Computed values

Crystal; Symmetry; Theory; Computed bandgap difference (lowest direct − fundamental, DD-RSH-CAM) [eV]
Cu4Mo5O17; P-1; DD-RSH-CAM with spin-orbit coupling; 0.01
double perovskite tricalcium tungstate; -; DD-RSH-CAM with spin-orbit coupling; 0.19
CdSb2S4; C2/m; DD-RSH-CAM with spin-orbit coupling; 0.18
Zn2GeS4; I-42m; DD-RSH-CAM with spin-orbit coupling; 0.00
bismuthinite (Bi2S3); Pnma; DD-RSH-CAM with spin-orbit coupling; 0.03
CdC5N4H5Cl3; P21/c; DD-RSH-CAM with spin-orbit coupling; 0.00
CsNb3O8; P21/m; DD-RSH-CAM with spin-orbit coupling; 0.07
double perovskite Ca2ScSbO6; -; DD-RSH-CAM with spin-orbit coupling; 0.16
calcium hydroxide (Ca(OH)2); P21/c; DD-RSH-CAM; 0.00
AgZnGaSe3; C2221; DD-RSH-CAM with spin-orbit coupling; 0.00
SrLaGaO4; P212121; DD-RSH-CAM with spin-orbit coupling; 0.00
sillenite-type bismuth silicon oxide; -; DD-RSH-CAM with spin-orbit coupling; 0.27
Mg3MoN4; Pmn21; DD-RSH-CAM with spin-orbit coupling; 0.06
NaGaTe2; I4/mcm; DD-RSH-CAM with spin-orbit coupling; 0.26
HgCd4S5; R3m; DD-RSH-CAM with spin-orbit coupling; 0.00
hafnon (hafnium silicate); -; DD-RSH-CAM with spin-orbit coupling; 0.42
Mg2ScSbO6; R3; DD-RSH-CAM with spin-orbit coupling; 0.04
Au2SiTeS2; Fmmm; DD-RSH-CAM with spin-orbit coupling; 0.43
La2Ga4O9; Pbam; DD-RSH-CAM with spin-orbit coupling; 0.01
stannite Cu2BeSnS4; -; DD-RSH-CAM with spin-orbit coupling; 0.00
lanthanum sulfide iodide (LaSI); Pbca; DD-RSH-CAM with spin-orbit coupling; 0.00
BaPbSi2O6; P21; DD-RSH-CAM with spin-orbit coupling; 0.20
RbSr2Nb3O10; P4/mbm; DD-RSH-CAM with spin-orbit coupling; 0.00
Mg2HgSe3; Cc; DD-RSH-CAM with spin-orbit coupling; 0.00
InSiTe3; P-31m; DD-RSH-CAM with spin-orbit coupling; 0.38
CuGeAsSe; Pca21; DD-RSH-CAM with spin-orbit coupling; 0.12
In4SiO8; C2/m; DD-RSH-CAM with spin-orbit coupling; 0.18
kalsilite (KAlSiO4); P63; DD-RSH-CAM; 0.09
Mg2Al2Se3S2; P-3m1; DD-RSH-CAM with spin-orbit coupling; 0.05
YAlGeO5; Pbam; DD-RSH-CAM with spin-orbit coupling; 0.00
tetragonal thallium indium ditelluride; I4/mcm; DD-RSH-CAM with spin-orbit coupling; 0.02
wolframite indium tantalate; -; DD-RSH-CAM with spin-orbit coupling; 0.16